Q: What does r²SCAN give for Pd3Sr4Ge (Pmm2)?
A: The Bader partial charge averaged over Sr sites is 1.31 e, the Bader partial charge averaged over Pd sites is -1.36 e and the Bader partial charge averaged over Ge sites is -1.16 e.

Q: What does r2SCAN+rVV10 give for PaBaTlS4 (I4mm)?
A: The Bader partial charge averaged over Tl sites is 0.66 e, the Bader partial charge averaged over Ba sites is 1.55 e, the Bader partial charge averaged over Pa sites is 2.32 e and the Bader partial charge averaged over S sites is -1.13 e.

Q: What does r2SCAN+rVV10 give for SnInCuSe4 (Imma)?
A: The Bader partial charge averaged over Cu sites is 0.48 e, the Bader partial charge averaged over In sites is 1.24 e, the Bader partial charge averaged over Sn sites is 1.35 e and the Bader partial charge averaged over Se sites is -0.77 e.

Task: estimate the r²SCAN result for GaAu4Mg (Cmmm).
Answer: Bader partial charge averaged over Mg sites 1.65 e, Bader partial charge averaged over Au sites -0.59 e and Bader partial charge averaged over Ga sites 0.71 e